Calculated properties

A surface Hf atom (bonded to 5 O, and to 2 O of the adsorbate; 1.1 Å below the adsorbate-free surface's top heavy atom) beside reacted acetic acid (split into C2H3O (on Hf and O) and OH (on Hf)) on bare, unpassivated (001) surface of the monoclinic polymorph of HfO2 (adsorbed at an areal density of 0.95/nm²) was studied in HSE06 ΔSCF on r²SCAN+rVV10 geometries (remark: its lab check passed, but had no case like this; the surface is metastable, as it has a lower form; other products may be lower; less sure for a transition metal in a compound), where its Hf 4f7/2 BE shift from the substrate signal equals 0.14 eV.